First-principles data

Within SevenNet-0 (machine-learned potential), tetragonal CrNb8 (I4/mmm) is found to have an isotropic shear modulus μ (Hill approximation) of 8.43 GPa, an isotropic Young's modulus in the Voigt–Reuss–Hill (VRH) scheme of 24.88 GPa, a C11 of 202.7 GPa, a C12 of 149.6 GPa, a C13 of 156.7 GPa and a C33 of 216.2 GPa.
Within MACE-MPA-0 (machine-learned potential), TiTaWAg (P4mm) is found to have an isotropic shear modulus μ (Hill approximation) of 61.93 GPa, an isotropic Young's modulus in the Voigt–Reuss–Hill (VRH) scheme of 163.2 GPa, a C11 of 266.5 GPa, a C12 of 131.8 GPa, a C13 of 121.8 GPa and a C33 of 146.0 GPa.
FeRuSi2 (P4/mmm) was studied in r²SCAN, where its isotropic shear modulus μ (Hill approximation) equals 115.2 GPa, its isotropic Young's modulus in the Voigt–Reuss–Hill (VRH) scheme equals 302.1 GPa, its ω_max(Γ) of the simulation cell equals 405.8 cm⁻¹, its mixing energy relative to FeSi and RuSi in the Pm-3m structure equals 74.65 meV/atom, its polycrystalline Poisson's ratio ν (Hill average) equals 0.311 and its longitudinal sound velocity vl (polycrystalline) equals 7.372 km s⁻¹.
Within PBEsol, half-Heusler ZnLiAs (F-43m) is found to have an isotropic shear modulus μ (Hill approximation) of 44.04 GPa, an isotropic Young's modulus in the Voigt–Reuss–Hill (VRH) scheme of 106.3 GPa, a C11 of 110.2 GPa, a C12 of 35.65 GPa and a C44 of 49.23 GPa.